{"formula": "Si₀.₅Ge₀.₅(100) surface with OH bound to the Si atom and H to the Ge atom of each dimer, on alternating sides of the row", "case": "F atom (bonded to Cl; accepting an H bond from O; one of 3 alike) of intact adsorbed ClF3, at a coverage of 0.82/nm²", "xc": "PBEsol ΔSCF on r²SCAN+rVV10 geometries", "remark": "not checked against measurements; one random arrangement of the alloy; at best metastable, as a reacted form is lower; less sure, as electrons probably drifted into a level that the hole pulls down", "core-level F 1s binding-energy shift (relative to F bonded to Cl in gaseous ClF3, a mean over 3 such atoms) [eV]": -4.85}
{"formula": "ordered Hf₀.₅Zr₀.₅O₂", "sg": "Pc", "case": "Al_{Zr}–F_{O} center, polar orthorhombic phase, Hf and Zr in alternate (001) planes, charge -2, on the O site with 2 Zr at 2.04 to 2.16 Å and 1 Hf at 2.13 Å, atom: F with 1 Al at 1.92 Å, 1 Hf at 2.40 Å and 1 Zr at 2.47 Å, part of the defect", "xc": "HSE06 ΔSCF on r²SCAN geometries", "remark": "such values missed their lab check, which had only other elements", "core-level F 1s binding-energy shift (relative to F on O's site at charge +1) [eV]": -1.42}
{"formula": "clean (110)-oriented GaAs surface", "case": "F atom (bonded to C; F-C 1.37 Å; one of 4 alike) of intact adsorbed hexafluorobutadiene, at a coverage of 0.74/nm²", "xc": "HSE06 ΔSCF on r²SCAN+rVV10 geometries", "remark": "not checked against measurements", "core-level F 1s binding-energy shift (relative to F bonded to C in gaseous C4F6, a mean over 4 such atoms) [eV]": -2.68}
{"formula": "clean Cu(100)", "case": "F atom (bonded to 2 Cu of the surface; one of 2 alike) of reacted NF3 (split into FN (on Cu) and 2 × F (on Cu)), at a coverage of 0.99/nm²", "xc": "PBEsol ΔSCF on r²SCAN+rVV10 geometries", "remark": "not checked against measurements; other products may be lower", "core-level F 1s binding-energy shift (relative to F bonded to N in gaseous NF3, after adding the adsorbate-free surface's work function) [eV]": -7.19}
{"formula": "distorted, bare (100) slab of cubic TaN", "case": "F atom (bonded to C; one of 3 alike) of intact adsorbed CF3COOH, at a coverage of 0.65/nm²", "xc": "RPBE ΔSCF on r²SCAN+rVV10 geometries", "remark": "not checked against measurements; the thin slab distorts; the surface is metastable, as it has a lower form; the slab is probably too thin, so it may be 0.4 eV off", "core-level F 1s binding-energy shift (relative to F bonded to C in gaseous CF3COOH, after adding the adsorbate-free surface's work function) [eV]": -3.18}